Simulation summary

PW91 run on trigonal KAgBr₂ [P3̄m1] finished: lowest ω_opt(Γ) (< 0 if imaginary) = 56.43 1/cm
DFT (PBEsol) run on tetragonal CoCuAl₂ [P4/mmm] finished: lowest ω_opt(Γ) (< 0 if imaginary) = 157.2 1/cm
PET-OMat-S (machine-learned potential) run on tetragonal HfZrCN [P4/mmm] finished: lowest ω_opt(Γ) (< 0 if imaginary) = 182.1 1/cm
PET-OMAD-S (machine-learned potential) run on trigonal HfWCN [P3m1] finished: lowest ω_opt(Γ) (< 0 if imaginary) = 124.2 1/cm
DFT (PBEsol) run on monoclinic TaAsP [C2/m] finished: lowest ω_opt(Γ) (< 0 if imaginary) = 129.0 1/cm
PET-OMat-S (machine-learned potential) run on monoclinic NiCuAl [Cm] finished: lowest ω_opt(Γ) (< 0 if imaginary) = 106.8 1/cm
PET-OMAD-S (machine-learned potential) run on CaPbS2 [R-3m] finished: lowest ω_opt(Γ) (< 0 if imaginary) = 70.86 1/cm
DFT (PBE) run on monoclinic Ga₂Al₂SiO₈ [C2/m] finished: lowest ω_opt(Γ) (< 0 if imaginary) = 106.6 1/cm
PET-OMat-S (machine-learned potential) run on FeMoAs2 [Pmn21] finished: lowest ω_opt(Γ) (< 0 if imaginary) = 83.37 1/cm
DFT (PBEsol) run on trigonal Ta₂W₂CN₃ [P3m1] finished: lowest ω_opt(Γ) (< 0 if imaginary) = 95.69 1/cm
DFT (PBEsol) run on MnFeCo [I4mm] finished: lowest ω_opt(Γ) (< 0 if imaginary) = 237.8 1/cm
PET-OMat-S (machine-learned potential) run on rhombohedral KTiPBr [R3m] finished: lowest ω_opt(Γ) (< 0 if imaginary) = 72.55 1/cm